Simulation summary

precomplex for the vapor-phase conversion of HfI4 and Si(NH2)(OSiH3)3 into Hf(NHSi(OSiH3)3)I3 and HI, singlet; second reactant: a molecular model of an amino group on oxide; surface modeled: silicon oxynitride by ωB97X-D3(BJ) -> H-I distance (bond that the reaction forms) 3.02 Å, H-I Mayer bond order (bond that the reaction forms) 0.00
Si(111), with one OH on each top Si atom, etch step (*Si)3Si(OH) + HBr(g) → (*Si)3SiBr + H2O(g) (HBr replacing OH), 1.15 nm² cell by r2SCAN+rVV10 -> zero-point correction to the reaction energy (from the separated reactants to the separated products) 0.06 eV
bare Ru(0001) surface relative to amorphous SiO2 with 4.1 OH nm⁻², initial uptake of (2,4-dimethylpentadienyl)(ethylcyclopentadienyl)ruthenium after the inhibitor butanal (100 Pa; a full layer wherever it stays), precursor at 10 Pa by transition-state theory on optB88-vdW//r2SCAN+rVV10 (no better than guessing on published processes) (remark: r2SCAN+rVV10 missed its lab check on sticking probabilities; first steps on ideal surfaces, not a film's selectivity; one patch of a glass that a learned potential made; the limits are for a further step that takes 1 s or no time; the slab has a lower form; this approach missed its lab check on selectivity; uptake on Ru(0001) may be too high; uptake on SiO2 is rough) -> lower limit of log10 of the uptake rate on Ru(0001) over that on SiO2 (150 °C) -10.1, upper limit of log10 of the uptake rate on Ru(0001) over that on SiO2 (150 °C) -5.8
gaseous IrBr, name: iridium monobromide by ωB97M-V//ωB97X-D3(BJ) -> ground-state spin multiplicity 3
single-layer WSe2 encapsulated by one MoSe2 layer on each side in an AbA BaB AbA sequence, sites lettered from the bottom, anions in capitals, strained to a common lattice by optB86b-vdW (remark: not checked against measurements) -> lattice constant 3.293 Å, interlayer binding energy (per interface) 25.29 meV/Å², electrostatic potential step (vacuum above minus below) 0.0 mV, out-of-plane 2D polarization (positive upward) 0.000 pC/m
monoclinic hafnia (space group P21/c, #14), substitutional Ni on the Hf site, charge +2, spin 1, about C1 symmetry, nucleus: Ni with 6 O at 1.84 to 2.01 Å, part of the defect, 1.94 Å from the atom with the most spin by r2SCAN on HSE06 geometries (remark: transition-metal guests' couplings missed their lab check; a lower, rearranged state exists; the orbital term is left out, and may be large) -> axial ⁶¹Ni hyperfine coupling b (A∥ = a + 2b) 1.15 MHz
Ir(111) with adsorbed cyclo-CCCHCHCHCH by rev-vdW-DF2 -> shortest bond from adsorbate C to surface Ir 2.04 Å, longest C-C bond length within the adsorbate 1.43 Å
gaseous FeH⁺, quintet, cation of: iron monohydride by ωB97X-D3(BJ) -> Hirshfeld charge on the Fe atom 1.01 e, Hirshfeld charge on the H atom -0.01 e, Hirshfeld spin population on the Fe atom 3.91, Hirshfeld spin population on the H atom 0.09
methylated amorphous SiO2 (a model of SiOCH), with 2.8 Si-CH3 and 1.4 OH per nm², reaction O-H* + Ru(EtCp)(dmpd) → O-Ru(EtCp)* + Hdmpd (Ru(EtCp)(dmpd) = (2,4-dimethylpentadienyl)(ethylcyclopentadienyl)ruthenium) at a full inhibitor layer of bis(dimethylamino)dimethylsilane (bound by SiMe2(NMe2)2 + H* → SiC4H12N* + C2H7N; 0.7 per nm²), 1.45 nm² cell by rev-vdW-DF2//r2SCAN+rVV10 (remark: not checked against measurements; one patch of a glass that a learned potential made; the slab may have a lower form) -> reaction energy (from the separated reactants to the adsorbed products) 0.30 eV, reaction energy (from the separated reactants to the separated products) 1.94 eV
NO surface species on a CoSi2(111) slab with silicon termination by rev-vdW-DF2 (remark: this method missed its lab check) -> adsorption energy (negative if bound) -1.74 eV, formation energy (against NH3(g), H2O(g) and H2(g)) 2.48 eV
the gas-phase dissociation Sb(vinyl)Cl2 → Sb(vinyl)Cl + Cl by ωB97M-V//ωB97X-D3(BJ) (remark: not checked against measurements) -> bond dissociation energy at 0 K 3.35 eV
a-Ga-Zn-O (cation ratio Ga:Zn = 5:1), Ga atom (bonded to 4 O at 1.81 to 1.89 Å), defect-free, quenched sample 2 by HSE06 on r2SCAN geometries (remark: such values missed their lab check; a learned potential made the glass) -> quadrupole coupling C_Q of ⁷¹Ga 31.5 MHz